formula	space group	system	method	remark	result
trigonal Rb2NaIrCl6(11-20)	P-3m1	7.0 Å slab	r2SCAN+SOC	-	γ_surf 0.17 J/m²
MnAl2	Cmcm	Tl substituting for Al (next to 6 Al and 6 Mn), 1 in 24	DFT-r2SCAN	not the ground state	DOS near E_F (about ±0.4 eV) 0.453 states/eV per atom; spin polarization near the Fermi level -28.27 %; net spin magnetisation per cell 29.31 Bohr magnetons; highest spin moment of any atom 2.892 Bohr magnetons